TiMgSiO5 [Cc] | DFT-HSE06 | calculated E_g (direct) 4.77 eV | bandgap calculated with spin–orbit coupling (SOC) 4.73 eV
TiScSbO6 [P-31c] | DFT-r2SCAN | ΔH_f -2.8 eV per atom
Al2Au6Pd [C2/m] | DFT-r2SCAN | Pd 4d PDOS at E_F (states/eV/Pd atom) 0.24 | Au 5d PDOS at E_F (states/eV/Au atom) 0.092 | Al 3p PDOS at E_F (states/eV/Al atom) 0.36
BiRh2Zr2Sb [Pm] | DFT-r2SCAN | electron DOS mass m_de 3.6 m_e | N_c at 300 K 1.7e+20 cm⁻³ | E_CB2 − E_CB1 0.00 eV | effective mass (holes) 0.57 m_e | density of states effective mass of holes 1.5 m_e | valence band effective density of states N_v at 300 K 4.8e+19 cm⁻³
Au2BaGeS4 [C2221] | DFT-r2SCAN | rigidity modulus 13.7 GPa | E 36.3 GPa | Poisson's coefficient ν 0.32 | crystallographic density D_x 6.09 g/cm³ | bulk modulus −V(∂P/∂V) 31.3 GPa | universal anisotropy factor A_U 0.98
TiK2O3 [Cmcm] | GW (G0W0@r2SCAN) | calculated E_g (direct) 6.17 eV | quasiparticle weight at the valence band maximum 0.76 | quasiparticle renormalization factor Z at the CBM 0.77
AlZn2Au4Sr [R-3m] | DFT-r2SCAN | Bader partial charge averaged over Sr sites 1.45 e | Bader partial charge averaged over Au sites -1.07 e | Bader partial charge averaged over Zn sites 0.45 e | Bader partial charge averaged over Al sites 1.95 e
Ga3ZnBa2 [Cm] | DFT-r2SCAN | imaginary part of the dielectric constant due to interband transitions at 0.5 eV 24 | imaginary part of the dielectric constant due to interband transitions at 0.75 eV 15 | imaginary part of the dielectric constant due to interband transitions at 1 eV 16 | imaginary part of the dielectric constant due to interband transitions at 1.25 eV 18 | imaginary part of the dielectric constant due to interband transitions at 1.5 eV 24 | imaginary part of the dielectric constant due to interband transitions at 2 eV 24
Bi3Al3Y10 [P-62m] | DFT-r2SCAN | total magnetic moment per atom 0.0 Bohr magnetons per atom
tetragonal Nb2Bi2PbO9 | DFT-HSE06 | calculated E_g (direct) 3.51 eV | bandgap calculated with spin–orbit coupling (SOC) 2.36 eV | calculated SOC-corrected minimum direct gap 3.54 eV; vs measured: Nb2Bi2PbO9 (Cmc21): band gap 2.88 eV
α-GaF3 | DFT-r2SCAN | C11 94.1 GPa | C12 -20.4 GPa | C13 39.0 GPa | C33 148 GPa | C44 74.0 GPa | C14 -31.7 GPa
C8H15Cl3N2O4 [P21] | r2SCAN+rVV10 | a-axis hole effective mass 5.5 m_e | effective mass of holes in the b direction 17 m_e